DFT results

revTPSS predicts that cubic CeOs4P12 in Im-3 has an a-axis lattice constant of 8.048 Å. In the lab, it shows a = 8.063 Å (filled skutterudite, LaFe4P12 type).